Simulation summary

Ir2Ti [Cmmm] | optB88-vdW | density of states within about 0.2 eV of the Fermi level 0.612 states/eV per atom
SiBiTe3 [P-31m] | SevenNet-0+D3(BJ) (machine-learned potential) (remark: without LO-TO splitting) | highest zone-center phonon frequency 427 cm⁻¹
Cu2Au3 [Fmmm] | HSE06 hybrid DFT | calculated band gap 0.00 eV
IrBa8O2 [P-1], neutral point defect V_Ba (11-fold site), supercell size: 33 atoms | HSE06 hybrid DFT | density of states within about 0.4 eV of the Fermi level 0.719 states/eV per atom
FeLiO3(100) surface [Pnna], 7.1 Å thick layer | r2SCAN meta-GGA (remark: not the ground state) | largest spin moment on one atom 2.177 μB
Al6Co5Fe(010) surface [Cmmm], 18.0 Å thick layer | SevenNet-0 (machine-learned potential) | surface energy 2.05 J/m²
CrPbCs2Cl6 [I4/m], point defect Au_Pb, 1 in every 4 substituted | HSE06 hybrid DFT | density of states within about 0.4 eV of the Fermi level 0.053 states/eV per atom | spin polarisation near the Fermi level 100 % | net spin moment of the cell 15 μB | largest spin moment on one atom 3.570 μB
FeSb2O6(100) surface [P42/mnm], 9.4 Å thick layer | r2SCAN meta-GGA | net magnetic moment 0.47 μB per atom
TaPd6Al [P4/mmm] | r2SCAN meta-GGA | lattice constant a 3.906 Å | lattice constant c 7.786 Å
YO2 [C2/m], (010) surface, 3.7 Å film | vdW-DF2 (remark: doubtful: it includes the strain energy of another functional's geometry) | surface energy 1.33 J/m²
NiAs-type NiPo(10-10) surface, 10.8 Å thick layer | r2SCAN meta-GGA | surface energy 0.51 J/m²
stannite CdCu2GeTe4, point defect Hg_Cu, 1 in every 8 substituted | r2SCAN meta-GGA | calculated gap between filled and empty levels 0.000 eV
Zr6AuSn [Pm-3], neutral Sn-on-Zr antisite, 32-atom cell, from the pure elements | DFT (PBEsol) | formation energy 0.35 eV
L12 Rh3Ta | HSE06 hybrid DFT | density of states within about 0.4 eV of the Fermi level 0.387 states/eV per atom
Y4SiAs2Se [I-4m2], point defect S_As (site 2 of 2), 1 in every 8 substituted | PET-MAD-S 1.6 (machine-learned potential) | substitution energy -1.30 eV
Zn2Ge3O8(100) surface [C2/m], 4.8 Å thick layer | HSE06 hybrid DFT | calculated smallest direct gap 4.653 eV
Al9Cu2Ni2Pt2 [P-3m1], neutral point defect V_Al (next to 6 Al, 4 Cu and 1 Pt), supercell size: 45 atoms | r2SCAN+rVV10 | density of states within about 0.4 eV of the Fermi level 0.225 states/eV per atom
GaFeCsF6 [P312] | CAM-B3LYP | calculated gap between filled and empty levels 6.830 eV | largest spin moment on one atom 3.628 μB
Li2TeF6(11-20) surface [P-31m], 10.1 Å thick layer | HSEsol | electron affinity 2.70 eV
AuNb2Ta3 [P4/mmm], neutral point defect V_Au, supercell size: 24 atoms | mTASK | density of states within about 0.4 eV of the Fermi level 0.865 states/eV per atom
Cs3IrH6 [Fm-3m] | DFT (PBEsol) | shear modulus (Hill average) 12.93 GPa | Young's modulus (Hill average) 32.82 GPa | elastic constant C11 45.56 GPa | elastic constant C12 12.85 GPa | elastic constant C44 11.04 GPa
CuGe2P3 [Cc], point defect Si_Ge (site 1 of 2), 1 in every 12 substituted | HSE06 hybrid DFT | calculated widest gap near the Fermi level 0.697 eV | calculated gap between filled and empty levels 0.697 eV [lab value: undoped CuGe2P3 (phase not stated): band gap 0.9 eV (298 K)]
ZnPd4Ti2Mg [R-3m] | HISS | density of states within about 0.4 eV of the Fermi level 0.561 states/eV per atom
Pb4GeTe5(110) surface [I4], 14.2 Å thick layer | r2SCAN meta-GGA | ionization potential 4.68 eV
RbGeVCl6 [P312] | DFT (PBEsol) | lattice constant a 6.514 Å | lattice constant c 7.159 Å | density 2.662 g/cm³ | mean distance to the nearest neighbour 2.491 Å | shortest distance between two atoms 2.365 Å
Ba4Pd3 [I-43d], neutral Ba interstitial, 28-atom cell | HSE06 hybrid DFT | density of states within about 0.4 eV of the Fermi level 0.511 states/eV per atom
FeRh2Ge, (100) film, about 8 Å thick (on the ordered crystal's own axes) | HSE06 hybrid DFT | net magnetic moment 1.10 μB per atom
PtTaZrGe2 [Cm] | r2SCAN meta-GGA (remark: doubtful: the cell and its end members may not have kept one structure) | energy of mixing from Zr2PtGe2 and Ta2PtGe2 in the C2/m structure 26.52 meV/atom
Al6Ag(101) surface [I4/mmm], 8.6 Å thick layer | r2SCAN+D4 | surface energy 1.22 J/m²
Rh5Cr(010) surface [Cmmm], 11.2 Å thick layer | DFT (PBEsol) | work function 4.96 eV
Ta6Zn7 [R-3m] | DFT-LDA | density of states within about 0.4 eV of the Fermi level 0.577 states/eV per atom
ZnNi3Ta2(10-10) surface [P63/mmc], 12.6 Å thick layer | AM05 | density of states within about 0.2 eV of the Fermi level 1.097 states/eV per atom